First-principles data

[SevenNet-l3i5 (machine-learned potential)] ScBiAl2O6 in R3, +2% biaxial strain in the (0001) plane: E_strain = 10.46 meV atom⁻¹, average of the two in-plane principal stresses (tension taken as positive) = 7.666 GPa
[LDA] monoclinic ordered Hf0.5Ti0.5B in P21/m: cell volume per atom = 11 Å³/atom
[PBEsol] monoclinic HfWO5 in C2/m, Cm atomic arrangement with 71% mixed pairs (remark: doubtful): E − E(Pm ordering) = -39.01 meV atom⁻¹
[HSE06] TaVO5 in Pm, at 6 GPa: theoretical minimum vertical band gap = 2.643 eV
[PBEsol] orthorhombic CoFe in Pmm2, -3% isotropic strain within the (001) plane: lattice constant a = 2.699 Å, b lattice parameter = 3.835 Å, lattice parameter c = 8.079 Å, volumetric mass density = 9.117 g/cm³, average nearest-neighbor distance ⟨d_NN⟩ = 2.345 Å, shortest Co–X distance (X in the first shell) = 2.345 Å [lab value: unstrained CoFe (wairauite, Pm-3m): density 8.23 g/cm³ (calculated from X-ray cell)]
[LDA] paraelectric LiNbO3, -1% isotropic strain within the (11-20) plane: theoretical electronic band gap = 2.5 eV [lab value: unstrained LiNbO3 (R3c): optical gap 3.7 eV (298 K)]
[PBE+U] Cu2NiZr2F14 in C2/m: cell volume per atom = 14 Å³/atom
[HSE06@PBE] zinc-blende CdTe: theoretical minimum vertical band gap = 1.442 eV [lab value: band gap 1.5 eV (zinc blende)]